C-type yttrium oxide, Al–vacancy complex (Al_{Y}–V_{O}), charge +2, on the Y site with 6 O at 2.25 to 2.33 Å, atom: Al with 4 O at 1.82 to 1.85 Å, part of the defect | r2SCAN ΔSCF (remark: such values missed their lab check, which had only other elements) | Al 2p core-level binding energy shift relative to substitutional Al on the Y site in charge state 0: 0.46 eV | Al 2p BE shift due to initial-state effects, relative to the Al-on-Y defect at q = 0: 0.44 eV | final-state contribution to the Al 2p core-level shift relative to Al on the Y site in charge state 0: 0.02 eV
anatase titanium dioxide, Al–Y complex (Al_{Ti}–Y_{Ti}), charge -2, atom: Al with 6 O at 1.85 to 1.94 Å, part of the defect | r2SCAN ΔSCF (remark: such values missed their lab check, which had only other elements) | Al 2p core-level binding energy shift relative to substitutional Al on the Ti site in charge state -1: -0.19 eV | Al 2p BE shift due to initial-state effects, relative to the Al-on-Ti defect at q = -1: -0.20 eV | final-state contribution to the Al 2p core-level shift relative to Al on the Ti site in charge state -1: 0.01 eV
Al2O3 layer on the (0001) surface of Al0.25Ga0.75N, Al atom (bonded to 3 N at 1.87 to 1.88 Å and 1 S at 2.25 Å; bonded to the added S; 1.7 Å into the Al0.25Ga0.75N from the interface at the N face (000-1) of Al0.25Ga0.75N) at an N dangling bond (backed by three Al) with S in place of the N (charge 0; 0.7 Å into the Al0.25Ga0.75N from the interface at the N face (000-1) of Al0.25Ga0.75N) in a stack | r2SCAN ΔSCF on HSE06 geometries (remark: atoms' shifts narrowly missed their lab check; one small model of the interface; the glass has partly ordered; the frozen core made Al's shifts 12% off in test molecules) | XPS binding-energy shift of Al 2p from the same atom's defect-free value: -0.03 eV
tetragonal strontium titanate, Al–H complex (Al_{Ti}–H_{i}), charge 0, atom: Al with 6 O at 1.86 to 1.95 Å, part of the defect | HSE06 ΔSCF on r2SCAN geometries (remark: such values missed their lab check, which had only other elements) | Al 2p core-level binding energy shift relative to substitutional Al on the Ti site in charge state -1: 0.08 eV
Ti3AlC(001)–amorphous HfO2–Ti3AlC(001) junction, Al atom (bonded to 1 N at 2.07 Å and 5 Ti at 2.65 to 3.00 Å; bonded to the added N; in the electrode's outer plane) at interstitial N (0.3 Å outside the electrode's outer plane) in a stack | LAK ΔSCF on r2SCAN geometries (remark: atoms' shifts narrowly missed their lab check; one small model of the interface; the stack's own moments are left out; the frozen core made Al's shifts 12% off in test molecules) | XPS binding-energy shift of Al 2p from the same atom's defect-free value: 0.48 eV
bilayer of a-HfO2 on top of a-Al2O3, Al atom (bonded to 5 O at 1.80 to 2.00 Å; 2.6 Å from the defect's centre; 3.3 Å into the amorphous Al2O3 from the interface) at an O vacancy (charge +2; 3.1 Å into the amorphous Al2O3 from the interface) in a stack | HSE06 ΔSCF (remark: atoms' shifts narrowly missed their lab check; one small model of the interface; atoms move off their sites; the defect has rebonded away from its first site; the frozen core made Al's shifts 12% off in test molecules) | XPS binding-energy shift of Al 2p from the same atom's defect-free value: 1.23 eV
amorphous-Al2O3/β-Ga2O3(-201) stack, Al atom (bonded to 4 O at 1.80 to 1.87 Å; 1.9 Å from the defect's centre; 2.6 Å into the amorphous Al2O3 from the interface) at an O vacancy (charge 0; 1.0 Å into the amorphous Al2O3 from the interface) in a stack | HSE06 ΔSCF (remark: atoms' shifts narrowly missed their lab check; one small model of the interface; the glass has partly ordered; the frozen core made Al's shifts 12% off in test molecules) | aluminum 2p binding energy minus its average over the interior of the amorphous Al2O3 lacking the defect: -0.45 eV
beta-gallium oxide (C2/m, no. 12), Al–Hf complex (Al_{Ga}–Hf_{Ga}), charge +1, on the Ga site with 6 O at 1.94 to 2.07 Å, atom: Al with 6 O at 1.86 to 2.04 Å, part of the defect | HSE06 ΔSCF on r2SCAN geometries (remark: such values missed their lab check, which had only other elements) | Al 2p core-level binding energy shift relative to substitutional Al on the Ga site in charge state 0: 0.49 eV
bilayer of a-Al2O3 on top of a-InGaZnO4, Al atom (bonded to 4 O at 1.74 to 1.85 Å; 3.2 Å from the defect's centre; 1.0 Å into the amorphous Al2O3 from the interface) at an O vacancy with added H (charge +3; 0.4 Å into the amorphous InGaZnO4 from the interface) in a stack | PBEsol ΔSCF on HSE06 geometries (remark: atoms' shifts narrowly missed their lab check; one small model of the interface; includes a wider rearrangement of the stack; an unsure alignment; atoms move off their sites; the passivant doesn't stay bonded at the defect; the frozen core made Al's shifts 12% off in test molecules) | aluminum 2p binding energy minus its average over the interior of the amorphous Al2O3 lacking the defect: 1.27 eV | Al 2p binding energy shift due to initial-state effects, relative to the line averaged over the interior of the amorphous Al2O3 before the defect is introduced: 1.38 eV | screening contribution to the Al 2p binding-energy shift with respect to the average inside the a-Al2O3 without the defect: -0.11 eV
aluminum nitride (AlN), Sc–H complex (Sc_{Al}–H_{i}), charge +1, atom: Al with 4 N at 1.85 to 1.96 Å, 2.0 Å from the defect | r2SCAN ΔSCF (remark: such values missed their lab check, which had only other elements) | Al 2p binding energy shift with respect to the pristine bulk: 0.87 eV | initial-state component of the aluminum 2p XPS chemical shift, referenced to the defect-free host: 0.89 eV | final-state contribution to the Al 2p core-level shift relative to the perfect crystal: -0.02 eV
overlayer of Al2O3 on (001)-oriented In0.5Ga0.5As terminated by arsenic atoms, Al atom (bonded to 1 F at 1.71 Å and 4 O at 1.82 to 2.05 Å; bonded to the added F; 2.2 Å into the amorphous Al2O3 from the interface) at an As dangling bond (backed by one As, one Ga and one In) with added F (charge -1; spin moment 1 μB; 0.2 Å into the In0.5Ga0.5As from the interface) in a stack | HSE06 ΔSCF (remark: atoms' shifts narrowly missed their lab check; one small model of the interface; the alloy is an ordered stand-in; the mean of any spin-split line; the passivant doesn't stay bonded at the defect; the defect has rebonded away from its first site; the frozen core made Al's shifts 12% off in test molecules) | XPS binding-energy shift of Al 2p from the same atom's defect-free value: -0.96 eV
h-boron nitride, Al–N complex (Al_{B}–N_{B}), at the measured lattice, charge 0, atom: Al with 4 N at 1.75 to 2.08 Å, part of the defect | HSE06 ΔSCF on r2SCAN geometries (remark: such values missed their lab check, which had only other elements) | Al 2p core-level binding energy shift relative to substitutional Al on the B site in charge state 0: 0.17 eV
cubic scandium oxide, Al–Zr complex (Al_{Sc}–Zr_{Sc}), charge +1, on the Sc site with 6 O at 2.12 Å and the Sc site with 6 O at 2.08 to 2.16 Å, atom: Al with 6 O at 1.94 to 2.01 Å, part of the defect | PBEsol ΔSCF on r2SCAN geometries (remark: such values missed their lab check, which had only other elements) | Al 2p core-level binding energy shift relative to substitutional Al on the Sc site in charge state 0: 0.23 eV
aluminum arsenide (AlAs), Te–H complex (Te_{As}–H_{i}), charge 0, atom: Al with 1 H at 1.67 Å, 3 As at 2.43 Å and 1 Te at 3.13 Å, 1.7 Å from the defect | PBEsol ΔSCF on r2SCAN geometries (remark: such values missed their lab check, which had only other elements; one k-point can split like atoms by about 0.3 eV) | Al 2p binding energy shift with respect to the pristine bulk: -0.35 eV
monoclinic HfO2 (P21/c), Al on Hf's site next to Ca on Hf's site, charge -3, atom: Al with 6 O at 1.82 to 2.17 Å, part of the defect | HSE06 ΔSCF on r2SCAN geometries (remark: such values missed their lab check, which had only other elements) | Al 2p core-level binding energy shift relative to substitutional Al on the Hf site in charge state -1: -0.70 eV
quartz-type germanium dioxide, Al–F complex (Al_{Ge}–F_{O}), charge 0, atom: Al with 3 O at 1.70 to 1.72 Å and 1 F at 1.87 Å, part of the defect | r2SCAN ΔSCF (remark: such values missed their lab check, which had only other elements) | Al 2p core-level binding energy shift relative to substitutional Al on the Ge site in charge state -1: 1.65 eV | Al 2p BE shift due to initial-state effects, relative to the Al-on-Ge defect at q = -1: 1.55 eV | final-state contribution to the Al 2p core-level shift relative to Al on the Ge site in charge state -1: 0.10 eV
α-Al2O3 (R-3c), N on O's site next to Si on Al's site, charge -2, atom: Al with 5 O at 1.77 to 2.13 Å and 1 N at 1.91 Å, 1.9 Å from the defect | PBEsol ΔSCF on r2SCAN geometries (remark: such values missed their lab check, which had only other elements) | Al 2p binding energy shift with respect to the pristine bulk: -1.35 eV
magnesium oxide (MgO), Al–vacancy complex (Al_{Mg}–V_{Mg}), charge -1, atom: Al with 6 O at 1.90 to 2.07 Å, part of the defect | PBEsol ΔSCF on r2SCAN geometries (remark: such values missed their lab check, which had only other elements) | Al 2p core-level binding energy shift relative to substitutional Al on the Mg site in charge state +1: -0.83 eV
fully strained Al0.25Ga0.75N epilayer on GaN(0001), Al atom (bonded to 3 N at 1.86 Å; 2.1 Å from the defect's centre; 4.0 Å into the Al0.25Ga0.75N from the interface at the Ga face (0001) of GaN) at an N vacancy (charge +1; 6.1 Å into the Al0.25Ga0.75N from the interface at the Ga face (0001) of GaN) in a stack | r2SCAN ΔSCF on HSE06 geometries (remark: atoms' shifts narrowly missed their lab check; one small model of the interface; the alloy is an ordered stand-in; the frozen core made Al's shifts 12% off in test molecules) | XPS binding-energy shift of Al 2p from the same atom's defect-free value: 0.79 eV
amorphous Al2O3 on amorphous In3GaZn2O8, Al atom (bonded to 3 O at 1.71 to 1.77 Å and 1 N at 1.91 Å; bonded to the added N; 0.4 Å into the amorphous Al2O3 from the interface) at an O vacancy with added N (charge +3; spin moment 2 μB; 1.1 Å into the amorphous In3GaZn2O8 from the interface) in a stack | HSE06 ΔSCF (remark: atoms' shifts narrowly missed their lab check; one small model of the interface; the mean of any spin-split line; includes a wider rearrangement of the stack; atoms move off their sites; the frozen core made Al's shifts 12% off in test molecules) | aluminum 2p binding energy minus its average over the interior of the amorphous Al2O3 lacking the defect: 0.83 eV
zinc oxide (ZnO), Al–Cu complex (Al_{Zn}–Cu_{Zn}), charge 0, atom: Al with 4 O at 1.75 to 1.80 Å, part of the defect | HSE06 ΔSCF on r2SCAN geometries (remark: such values missed their lab check, which had only other elements) | Al 2p core-level binding energy shift relative to substitutional Al on the Zn site in charge state +1: -0.66 eV
Al2O3 on 4H-SiC(0001), Al atom (bonded to 2 O at 1.74 to 1.78 Å and 1 C at 1.90 Å; 2.9 Å from the defect's centre; 0.4 Å into the amorphous Al2O3 from the interface at the C face (000-1) of 4H-SiC) at an O vacancy (charge +2; 1.8 Å into the amorphous Al2O3 from the interface at the C face (000-1) of 4H-SiC) in a stack | PBEsol ΔSCF on HSE06 geometries (remark: atoms' shifts narrowly missed their lab check; one small model of the interface; includes a wider rearrangement of the stack; atoms move off their sites; the frozen core made Al's shifts 12% off in test molecules) | XPS binding-energy shift of Al 2p from the same atom's defect-free value: 0.79 eV | initial-state Al 2p binding energy shift relative to the same atom in the defect-free structure: 1.16 eV | final-state component of the Al 2p CLS vs. the same atom in the defect-free cell: -0.37 eV
Si3N4 on polar-face Al0.25Ga0.75N, Al atom (bonded to 4 N at 1.87 to 1.93 Å; 2.0 Å from the defect's centre; 3.1 Å into the Al0.25Ga0.75N from the interface at the N face (000-1) of Al0.25Ga0.75N) at interstitial H (charge +1; 5.1 Å into the Al0.25Ga0.75N from the interface at the N face (000-1) of Al0.25Ga0.75N) in a stack | HSE06 ΔSCF (remark: atoms' shifts narrowly missed their lab check; one small model of the interface; the frozen core made Al's shifts 12% off in test molecules) | Al 2p XPS chemical shift relative to the average binding energy inside defect-free Al0.25Ga0.75N: 0.60 eV